Calculated properties

Hf_Zr in ZrNbNO3 in P2_1 (sublattice concentration 1/4) was studied in WC (remark: doubtful: it includes the strain energy of another functional's geometry), where its ΔE_sub equals -0.3 eV.
a Pb3SnS2Se2(110) slab in P4/mmm (14.9 Å thin film) was studied in hybrid DFT (HSE06), where its theoretical bandgap energy equals 0.7 eV.
Te_Fe in ferric oxide (Fe2O3) in R-3c (sublattice concentration 1/16) was studied in DFT (r2SCAN) (remark: doubtful: the cells may be in different spin or electronic states, so their differences needn't come from the stated change), where its ΔE_sub equals -4.3 eV.
Cl_Se (site 1 of 2) in Li2BaSiSSe3 in Cm (sublattice concentration 1/12) was studied in r²SCANh, where its theoretical max. energy gap near EF equals 1.678 eV, its theoretical energy separation between the highest filled and lowest empty states equals 1.678 eV, its net magnetic moment of the simulation cell (spin only) equals 1 μ_B and its maximum spin magnetic moment on a single atom equals 0.275 μ_B.
Ni substituting for Pb in rock-salt PbSe in Fm-3m (1 in 16) was studied in PBEsol+DMFT, where its largest persistent d-electron local moment in the paramagnet equals 0.904 μ_B and its largest unscreened (instantaneous) d-shell local moment equals 1.042 μ_B.
Within DFT (r2SCAN), a TaWCr2(110) slab in Fm-3m (8.6 Å thin film) is found to have a surface energy per unit area of 3.3 J m-2.
Within DFT (r2SCAN), Pb_Pt in BaPtN in P4_2/mmc (sublattice concentration 1/8) is found to have a ΔE_sub of 3.1 eV.
Within rVV10, a two-dimensional crystal of TaPdNiTe3 in P2_1/m (1-layer slab) is found to have a cleavage energy Ecl of 0.5 J m-2.
Within PET-OMat-S (machine-learned potential), Pb_Hf in HfNi2Si2 in I4/mmm (sublattice concentration 1/5) is found to have a ΔE_sub of 4.2 eV.
CsAgRuBr5Cl in P1 was studied in DFT (PBEsol), where its ΔEf equals -0.8 eV per atom.
Lu_Sr in Sr2Cu3O5 in Cmmm (sublattice concentration 1/8) was studied in BEEF-vdW, where its D(E) averaged from about 0.4 eV below to about 0.4 eV above EF equals 0.258 states/eV per atom.
Within DFT (PBEsol), the (100) surface of tetragonal CrB in I41/amd (7.2 Å film) is found to have a ⟨dNN⟩ of 1.931 Å, a slab thickness between the outermost nuclei of 5.771 Å and a separation of the closest pair of atoms of 1.720 Å.
A two-dimensional crystal of ordered PtSe1.5Te0.5 in Pm (number of layers: 3) was studied in r²SCAN+D3(BJ), where its cleavage energy Ecl equals 0.5 J m-2.
In the lab, SrUO4 (R-3m) shows a = 3.99, c = 18.37 Å. α-strontium uranate was studied in DFT (r2SCAN), where its lattice parameter along the a axis equals 3.921 Å and its unit cell dimension c equals 18.55 Å.
In6NPSb4 in Pmm2 was studied in SOGGA, where its D(E) averaged from about 0.4 eV below to about 0.4 eV above EF equals 0.130 states/eV per atom.
NiAs-type titanium monoselenide was studied in HISS (remark: doubtful: the k-mesh, or the interpolation on it, may be too coarse), where its D(E) averaged from about 0.4 eV below to about 0.4 eV above EF equals 0.385 states/eV per atom.
Cd substituting for In (site 2 of 2) in CaIn2SnTe4 in P2/m (1 in 8) was studied in DFT (r2SCAN), where its D(E) averaged from about 0.4 eV below to about 0.4 eV above EF equals 0.374 states/eV per atom.
Within DFT (PBEsol), TaNbPd in P4/nmm is found to have a ΔEf of -0.3 eV per atom.
Within DFT (PBEsol), W_Ge⁰ in WCoGe2Si2 in P4/mmm (24-atom supercell, referenced to the pure elements) is found to have a ΔEf of 1.3 eV.
Within HSEsol, a RuPt5(110) slab in P4/mmm (7.7 Å thin film) is found to have a D(E) averaged from about 0.2 eV below to about 0.2 eV above EF of 0.902 states/eV per atom.
LiMgAs in F-43m was studied in DFT (PBEsol), where its arithmetic mean of the Voigt and Reuss shear moduli equals 37.40 GPa, its VRH-averaged elastic modulus E equals 89.48 GPa, its elastic stiffness constant C11 equals 96.81 GPa, its elastic stiffness constant C12 equals 25.27 GPa, its elastic stiffness constant C44 equals 38.52 GPa and its polycrystalline Poisson's ratio ν (Hill average) equals 0.196.
Within PET-MAD-S 1.6 (machine-learned potential), V_Si⁰ (site 1 of 7) in ordered Ge0.125Si0.875 in C2/m (Ge-rich environment, 48 atoms per supercell) is found to have a ΔEf of 3.9 eV.
V_In⁰ (site 4 of 5) in In5Ga2As2Sb5 in R3m (supercell of 42 atoms) was studied in TM, where its D(E) averaged from about 0.4 eV below to about 0.4 eV above EF equals 0.216 states/eV per atom.
Within DFT (PBEsol), FeCr2Se4 in C2/m is found to have a ΔEf of -0.4 eV per atom.